DFT results

When Fe<sub>2</sub>O(SO<sub>4</sub>)<sub>2</sub>·8H<sub>2</sub>O (P-1) is calculated with r2SCAN+U+rVV10, the bulk modulus B<sub>0</sub> is 18 GPa.
When the (100) facet of InMn<sub>4</sub>MoNbSn (P4/mmm) is calculated with DFT (r2SCAN), the γ<sub>surf</sub> is 1.39 J/m2.
We ran r2SCAN+rVV10 on MoO<sub>7</sub>Si<sub>2</sub> (Pnc2) and found that its crystallographic density D<sub>x</sub> is 3.16 g cm⁻³, its decomposition energy (negative if stable) is 54 meV atom⁻¹ and its cohesive energy E<sub>c</sub> is 6.17 eV atom⁻¹.
When FGa<sub>2</sub>HMg<sub>2</sub>MnO<sub>19</sub>P<sub>4</sub>V<sub>3</sub> (Pm) is calculated with r2SCAN+U, the bulk modulus B<sub>0</sub> is 99 GPa.
When the strontium silver gallium selenide SrAg<sub>3</sub>GaSe<sub>4</sub> (Pnna) is calculated with DFT (r2SCAN), the E<sub>f</sub> is -0.78 eV atom⁻¹.
When BaCaSi4 (Pnma) is calculated with LAK, the E<sub>f</sub> is -0.29 eV atom⁻¹.
We ran r2SCAN+U on the manganese iron oxide Mn<sub>6</sub>Fe<sub>17</sub>O<sub>32</sub> (P2/m) and found that its cell volume per atom is 11.0 Å^3/atom.
When Mg5CBi2 (P-3m1) is calculated with r2SCAN+rVV10, the net magnetization is 0.00 Bohr magnetons per atom.
When the scandium oxide Sc<sub>8</sub>O<sub>11</sub> (P2<sub>1</sub>2<sub>1</sub>2<sub>1</sub>) (NSP calculation) is calculated with DFT (r2SCAN), the cell volume per atom is 12.5 Å^3/atom.
We ran DFT (r2SCAN) on the (131) facet of zirconium titanium carbide ZrTi<sub>5</sub>C<sub>6</sub> (C2/m) and found that its WF is 4.45 eV.
When LaMoGa intermetallic (Imma) is calculated with DFT (r2SCAN), the crystallographic density D<sub>x</sub> is 8.01 g cm⁻³, the decomposition energy (negative if stable) is 236 meV atom⁻¹, the cohesive energy E<sub>c</sub> is 4.36 eV atom⁻¹ and the Fermi-level density of states is 0.68 per eV per atom.
When Ba3Sn3Bi4 (P21/m) is calculated with DFT (r2SCAN), the crystallographic density D<sub>x</sub> is 7.30 g cm⁻³, the decomposition energy (negative if stable) is 30 meV atom⁻¹, the cohesive energy E<sub>c</sub> is 3.17 eV atom⁻¹ and the Fermi-level density of states is 0.09 per eV per atom.
When Ta2SbO7 (Pna21) is calculated with r2SCAN+rVV10, the cell volume per atom is 12.2 Å^3/atom.
We ran r2SCAN+rVV10 on RbAgMoS4 (I-4) and found that its net magnetization is 0.00 Bohr magnetons per atom.
We ran r2SCAN+DMFT at 600 K with a fixed double counting on HfNbFe<sub>3</sub>Rh intermetallic (P4mm) and found that its magnetic-ion character at the poorer band edge in DMFT, set to 0 if gapless or if a wide band determines the gap is 0.00 %.
We ran DFT (r2SCAN) on CaGeP<sub>2</sub> (I-42d) and found that its net magnetization is 0.00 Bohr magnetons per atom.